Simulation summary

[r2SCANh] Zn2ZrTiSn2O10 (Cm) (remark: doubtful: it includes the strain energy of another functional's geometry): formation energy referenced to the Cm phases of Zn2ZrTi3O10 and Zn2ZrSn3O10 = 17.36 meV atom⁻¹